{"formula": "Ti2AlN", "sg": "P6_3/mmc, No. 194", "case": "Pt diffusion by exchange with a vacancy, on Al's site, paired with a vacancy of Al", "xc": "r²SCAN", "remark": "this method missed its lab check; diffusion in real samples may be far faster", "equilibrium-vacancy diffusion activation energy with μ_Al set to bulk Al [eV]": 4.07}
{"formula": "adlayer of IrCp on Ir(100)", "case": "1.19 nm² cell", "xc": "RPBE//rev-vdW-DF2", "remark": "not checked against measurements", "average formation energy per adsorbed species at 0.8 per square nanometre, referred to solid iridium and the gases CH4 and H2 [eV]": 5.06, "average formation energy per adsorbed species at 1.7 per square nanometre, referred to solid iridium and the gases CH4 and H2 [eV]": 5.14, "average formation energy per adsorbed species at 2.5 per square nanometre, referred to solid iridium and the gases CH4 and H2 [eV]": 5.49, "average formation energy per adsorbed species at 3.4 per square nanometre, referred to solid iridium and the gases CH4 and H2 [eV]": 5.66, "average formation energy per adsorbed species at 4.2 per square nanometre, referred to solid iridium and the gases CH4 and H2 [eV]": 6.45}
{"formula": "amorphous indium gallium zinc oxide with an atomic ratio of In:Ga:Zn = 1:4:1", "case": "O atom (bonded to 2 Ga and 1 Zn at 1.80 to 2.14 Å), defect-free, quenched sample 6", "xc": "r2SCAN with semicore states", "remark": "such values missed their lab check; a learned potential made the glass", "C_Q (e²qQ/h) of ¹⁷O [MHz]": -4.74}
{"formula": "amorphous Ga-Zn-O with Ga:Zn = 1:2", "case": "Ga atom (neighbours O at 1.84, 1.87 and 1.92 Å; H at 1.54 Å; nearest metal Ga at 3.06 Å; 1.54 Å from the defect) at an O vacancy holding two H (charge 0; as two H on metals; the missing O was bonded to 1 Ga and 3 Zn; nearest metals Zn at 2.0 Å, Ga at 2.2 Å, Zn at 2.3 Å, Zn at 2.3 Å and Ga at 3.3 Å)", "xc": "r²SCAN", "remark": "not checked against measurements; a learned potential made the glass; with the core hole its sign may differ", "initial-state ΔBE(Ga 1s) vs. the Ga mean in the defect-free film [eV]": 0.07, "initial-state Ga 1s core-level binding energy shift relative to the same atom in the defect-free structure [eV]": -0.39}
{"formula": "rutile (titanium dioxide)", "case": "Mg_Ti center, net spin 1 μB at charge -1 and 0 μB at charge -2", "xc": "DD-r2SCAN", "remark": "one charge is never the lowest (negative U); depends on the cell's size; the host also self-traps holes; from an extrapolated curve; such barriers missed their lab check, and real ones can be far lower", "classical hole capture barrier at charge -2 from the configuration coordinate diagram [eV]": 0.18, "Marcus barrier for hole capture in charge state -2 [eV]": 0.18}
{"formula": "In at the Σ11 (332)[1-10] symmetric tilt grain boundary in fcc Cu", "case": "one solute atom per 1.20 nm²", "xc": "RPBE", "remark": "only its sign in r2SCAN was checked against measurements", "change in Griffith work of interfacial separation per solute atom (Rice-Wang, negative if embrittling), solute kept at the site where cleavage finds it [eV]": -0.42}
{"formula": "cathodic half-reaction [WO2Cl2(OH)(H2O)]⁻ + H⁺ + e⁻ → [WOCl2(OH)2(H2O)]⁻ in aqueous medium", "xc": "r2SCAN-D4/SMD//B3LYP-D4 with 12 explicit outer waters", "remark": "the method's mean absolute error on like measurements is 0.30 V", "standard reduction potential on the SHE scale [V]": -0.45}
{"formula": "MgZnO2 (Pmc21) with 6.25% of the Mg sites occupied by Hf (1.3×10²¹ cm⁻³)", "case": "ordered alloy, periodic array of neutral dopants, at the undoped r2SCAN lattice, no spin-orbit coupling", "xc": "TASK on r2SCAN geometries", "remark": "the same calculation in HSE06 missed its lab check", "absorption-edge blueshift of the pristine host in the rigid-band approximation (RBA) at equivalent electron doping [eV]": 1.508, "m*_opt (undoped host, rigid bands, same electron concentration) [m_0]": 0.599, "unscreened plasma energy of the undoped host in the rigid-band approximation at the same electron concentration [eV]": 2.47}
{"formula": "reaction RuCp2* → Ru(Cp)* + (Cp)* on Ru(0001) precovered with 3.8 CO per nm²", "case": "1.59 nm² cell", "xc": "harmonic transition-state theory on RPBE//rev-vdW-DF2", "remark": "any barrier to entering the layer is left out; the saddle is mainly another motion than the bond's breaking; may be too fast, as any rise to the separated fragments isn't counted", "log10 of the reactive sticking coefficient at 300 °C, neglecting site blocking by the layer": -20.5}
{"formula": "the aqueous cleavage of the Si-Si bond of Si(OH)3-SiH2SiH3 (a cluster model of silicon) by F⁻", "case": "3 further explicit waters, etchant at 1 mol/L, associative path", "xc": "ωB97M-V/SMD//B3LYP-D4", "remark": "this method missed its lab check", "relative Gibbs energy of the post-reaction complex (25 °C, separated reactants as zero) [kJ mol⁻¹]": -83.6}
{"formula": "amorphous indium gallium zinc oxide with an atomic ratio of In:Ga:Zn = 10:1:1", "case": "O atom (of a hydroxyl; neighbours In at 2.14 Å (which has 5 O), In at 2.17 Å (6 O); H at 0.966 Å; 0.97 Å from the defect) at interstitial H (charge +1; as a hydroxyl; nearest metals In at 2.8 Å, Zn at 2.8 Å, In at 2.9 Å, Ga at 3.4 Å and In at 3.7 Å)", "xc": "r2SCAN with half a core hole", "remark": "such values missed their lab check; a learned potential made the glass; includes a lasting rearrangement of the glass", "O K-edge XANES onset shift (same atom, with defect minus without) [eV]": 1.55, "O K-edge absorption centroid shift relative to the same atom without the defect [eV]": 1.40}
{"formula": "β-gallium oxide", "case": "Re_Ga center, on the Ga site with 6 O neighbours at a mean 2.00 Å, net spin 0 μB at charge +4 and 1 μB at charge +3, in a metastable form at charge +4", "xc": "r²SCAN", "remark": "one charge would lose its carrier to a band; such values missed their lab check", "emission linewidth at 0 K for electron capture by the +4 charge state [eV]": 0.51}